hexagonal Ta<sub>3</sub>Ti<sub>3</sub>Ge<sub>2</sub>Si [P-62m, No. 189]
functional: r²SCAN+D3(BJ)+SOC
density of states within about 0.2 eV of the Fermi level: 0.734 states/eV per atom

tetragonal La-Hf-Ir compound LaHfIr<sub>2</sub> [P4/mmm, No. 123]
functional: r²SCAN+SOC
density of states within about 0.2 eV of the Fermi level: 0.774 states/eV per atom
mean Fermi velocity: 3.376 10⁵ m/s

hexagonal IrB (iridium monoboride) [P6<sub>3</sub>/mmc, No. 194]
functional: sX-LDA
density of states within about 0.2 eV of the Fermi level: 0.102 states/eV per atom

Ta5Zr [Cmmm], on the lattice of Ta5Nb
functional: rMS-RPBEl
density of states within about 0.2 eV of the Fermi level: 1.456 states/eV per atom

Ga3Al2N4P [R3m]
functional: HISS
density of states within about 0.2 eV of the Fermi level: 0.020 states/eV per atom

tetragonal gadolinium iridium silicide (GdIrSi<sub>3</sub>) [I4mm, No. 107]
functional: r2SCAN
density of states within about 0.2 eV of the Fermi level: 0.271 states/eV per atom
spin polarisation near the Fermi level: -1.67 %
largest spin moment on one atom: 6.776 μB

Ru5TiSi4 [P4/mmm]
functional: PBEsol
density of states within about 0.2 eV of the Fermi level: 0.224 states/eV per atom
shear modulus (Hill average): 114.7 GPa
Young's modulus (Hill average): 300.9 GPa
elastic constant C11: 486.5 GPa
elastic constant C12: 142.8 GPa
elastic constant C13: 164.0 GPa

hexagonal zirconium platinum palladium germanide (Zr<sub>2</sub>PtPdGe<sub>2</sub>) [P-6m2, No. 187]
functional: r2SCAN
density of states within about 0.2 eV of the Fermi level: 0.650 states/eV per atom
Drude plasma energy (mean over directions): 4.742 eV
Drude plasma energy (in the basal plane): 3.160 eV
Drude plasma energy (along c): 6.891 eV
resistivity times mean free path, ρλ (mean over directions): 11.01 10⁻¹⁶ Ω m²
resistivity times mean free path, ρλ (in the basal plane): 32.00 10⁻¹⁶ Ω m²

cubic copper indium carbide (Cu<sub>3</sub>InC) [Pm-3m, No. 221], at the lattice parameters of Ni<sub>3</sub>InC
functional: vdW-DF3-opt2
density of states within about 0.2 eV of the Fermi level: 0.275 states/eV per atom

hexagonal Pt-Ir-Cu compound PtIr<sub>2</sub>Cu<sub>3</sub> [P-6m2, No. 187]
functional: optB88-vdW
density of states within about 0.2 eV of the Fermi level: 1.092 states/eV per atom

BaY [P-6m2]
functional: LDA
density of states within about 0.2 eV of the Fermi level: 1.586 states/eV per atom
mean Fermi velocity: 2.468 10⁵ m/s

cubic Nb-Ti compound NbTi<sub>2</sub> [Fd-3m, No. 227], at the lattice parameters of NbV<sub>2</sub>
functional: LDA
density of states within about 0.2 eV of the Fermi level: 1.465 states/eV per atom

Ti2Hf2CN3 [Imm2], on the lattice of Ti2Nb2CN3
functional: HSE12+SOC
density of states within about 0.2 eV of the Fermi level: 0.227 states/eV per atom

tetragonal PbSiP<sub>2</sub> [I-42d, No. 122], at the lattice parameters of CdSiP<sub>2</sub>
functional: SCAN+rVV10
density of states within about 0.2 eV of the Fermi level: 0.246 states/eV per atom

orthorhombic GaAl<sub>2</sub>PAs<sub>2</sub> [Immm, No. 71]
functional: r²SCAN+SOC
density of states within about 0.2 eV of the Fermi level: 0.378 states/eV per atom

tetragonal Ti-V-W compound TiV<sub>5</sub>W<sub>2</sub> [I4/mmm, No. 139]
functional: r2SCAN
density of states within about 0.2 eV of the Fermi level: 1.427 states/eV per atom